cleavage of the Si(OH)2-O Si-O bond in ring Si(OH)2O(SiH2O)2 (strained-SiO2 cluster model) by H3PO4 in the presence of H3O⁺, in water, microsolvated by 3 additional H2O, c(preassociated etchant) = 1 mol/L, associative path
functional: ωB97M-V/SMD//B3LYP-D4
remark: this method missed its lab check; the change with temperature is unreliable
overall free-energy barrier ΔG‡ (80 °C, largest climb from the reactants or any earlier minimum): 83.3 kJ/mol
log10 of the Eyring rate constant per bond (s⁻¹) at 80 °C and 1 M preassociated etchant: 0.5
overall free-energy barrier ΔG‡ (160 °C, largest climb from the reactants or any earlier minimum): 101.1 kJ/mol
log10 of the Eyring rate constant per bond (s⁻¹) at 160 °C and 1 M preassociated etchant: 0.8

neutral Ta–O bond hydrolysis in TaO(OH)2–OTaO(OH)2 (Ta2O5 cluster model) in water, hydrolyzed in pure water, 6 more waters included explicitly
functional: ωB97M-V/SMD//B3LYP-D4
remark: this method missed its lab check; the change with temperature is unreliable; the metal has fewer neighbors than in many solids, so may react far more easily than its film; the metal may hold too few waters; ωB97M-V's barriers on metals are below measured ones; forms with a further bridge, which can be much lower, were left out
overall free-energy barrier ΔG‡ (80 °C, largest climb from the reactants or any earlier minimum): 68.7 kJ/mol
log10 of the pseudo-first-order Eyring rate constant per bond in s⁻¹ at 80 °C in pure water: 2.7
overall free-energy barrier ΔG‡ (160 °C, largest climb from the reactants or any earlier minimum): 70.1 kJ/mol
log10 of the pseudo-first-order Eyring rate constant per bond in s⁻¹ at 160 °C in pure water: 4.5

aq. HO2⁻ oxidation of Si(OH)3-SiH2SiH3 (Si-Si bond, Si cluster model), microsolvated by 3 additional H2O, c(etchant) = 1 mol/L, oxidation in multiple steps
functional: ωB97M-V/SMD//B3LYP-D4
remark: this method missed its lab check; the change with temperature is unreliable
overall free-energy barrier ΔG‡ (80 °C, largest climb from the reactants or any earlier minimum): 39.6 kJ/mol
log10 of the per-bond transition state theory rate in s⁻¹ at 80 °C in 1 M etchant: 7.0

H2F3⁻-mediated Si–N bond breaking in the Si(NH2)F2-NHSiH3 cluster model of silicon nitride in water, with 3 extra explicit water molecules and 1 M etchant, via an associative route
functional: ωB97M-V/SMD//B3LYP-D4
remark: this method missed its lab check; the change with temperature is unreliable; another path, with a much lower barrier, may be taken instead; ωB97M-V's Si-N barriers are far below those from measured etch rates
overall free-energy barrier ΔG‡ (80 °C, largest climb from the reactants or any earlier minimum): 45.6 kJ/mol
log10 of the per-bond transition state theory rate in s⁻¹ at 80 °C in 1 M etchant: 6.1